clean (010) face of orthorhombic NiSi (Pnma, shortest axis b), surface Si atom (bonded to 4 Ni, and to O and Ru of the adsorbate; 0.2 Å above the adsorbate-free surface's top heavy atom) beside reacted RuO4 (split into O3Ru (on Ni and Si) and O (on Si)), coverage 0.89 per nm²; r²SCAN+rVV10 (remark: the thin slab distorts; the surface is metastable, as it has a lower form; other products may be lower); shortest Si-Ni bond distance 2.23 Å; largest bonded Si–Ni distance 2.63 Å; Si–O bond length to the adsorbate 1.60 Å; Si–Ru bond length to the adsorbate 2.41 Å
gas-phase oxidative addition IrCp(CO) + SiH2Cl2 → IrH(SiHCl2)Cp(CO); PBE0-D3(BJ)//ωB97X-D3(BJ) (remark: the same calculation in ωB97M-V missed its lab check on activation energies; strong spin-orbit coupling is left out); ΔH‡(298 K) relative to separated reactants on the triplet surface -13.1 kJ/mol